PBEsol gives CuNb2Sb3 (copper niobium antimonide) in P-4m2, No. 115 (+0.75% uniaxial deformation along [001]) (remark: without LO-TO splitting) a highest optical phonon frequency at Γ of 226 cm⁻¹.

AM05 predicts that strontium tin oxide in Imma, No. 74 has an orientationally averaged electronic relative permittivity εr,∞ of 4.260 and a static refractive index n(0) averaged over directions of 2.064.